Simulation summary

1. Sm3CuSiS7 in P63: r²SCAN mean energy of the longitudinal polar phonons 31 meV
2. In2Ag2GeO6 in C2/m, #12: r²SCAN average on-site force constant of Ag 120 N/m, average on-site force constant of In 278 N/m, average on-site force constant of Ge 379 N/m, average on-site force constant of O 211 N/m
3. Ba3In2O5Se in P4/mmm: r²SCAN u_rms,∥c(Ba, 298 K) 0.112 Å, rms displacement of Ba perpendicular to c at 298 K 0.099 Å, u_rms,∥c(In, 298 K) 0.085 Å, rms displacement of In perpendicular to c at 298 K 0.070 Å, u_rms,∥c(O, 298 K) 0.150 Å, rms displacement of O perpendicular to c at 298 K 0.128 Å
4. SrSbSe2F in P4/nmm, #129, electrons: r²SCAN + spin-orbit coupling (remark: The undoped crystal's own electrons and holes change the coefficient by 10 μV/K or more up to 10¹⁹ per cm³ at 300 K, up to 10²⁰ at 600 K and up to 10²⁰ at 900 K, and the second set's often at heavier doping and lower temperature too. Those values, of which some even have their sign reversed, hang on the gap, and on giving electrons and holes the same relaxation time. r2SCAN usually makes a gap too narrow. HSE06 gives these bands a gap of 0.06 eV) S (300 K, doping 1e+18 cm⁻³) 4 uV/K, S (300 K, doping 1e+19 cm⁻³) -92 uV/K, S (300 K, doping 1e+20 cm⁻³) -82 uV/K, S (300 K, doping 1e+21 cm⁻³) -51 uV/K
5. UCoSr2O6 in P21/c, #14: r²SCAN+U Sr-projected mean phonon frequency 129 1/cm, Co-projected mean phonon frequency 196 1/cm, U-projected mean phonon frequency 173 1/cm, O-projected mean phonon frequency 361 1/cm
6. Co-åkermanite (CoCa2Si2O7): r²SCAN+U per cent change in a-axis length for a unit-cell volume change of 1 per cent 0.31, percentage change in lattice constant c for a volume change of 1% 0.39
7. MoAl2Sr3O9 in P-3m1, #164: r²SCAN vibrational Helmholtz free energy at 50 K 68 meV atom⁻¹, vibrational Helmholtz free energy at 100 K 66 meV atom⁻¹, vibrational Helmholtz free energy at 200 K 58 meV atom⁻¹, vibrational Helmholtz free energy at 298 K 42 meV atom⁻¹, vibrational Helmholtz free energy at 600 K -42 meV atom⁻¹, vibrational Helmholtz free energy at 1000 K -208 meV atom⁻¹
8. Zr2MgO5 in Cmcm, #63, at T = 600 K: r²SCAN lattice component of thermal conductivity (κl) 4.6 W/mK, kL (no isotope scattering) 4.6 W/mK, phonon thermal conductivity for a grain size of 100 nm 3.2 W/mK, lattice thermal diffusivity αL 1.6 mm²/s, isochoric heat capacity per unit volume 2.84 MJ/(m³ K), heat-capacity-weighted anharmonic linewidth-to-frequency ratio in percent 6.1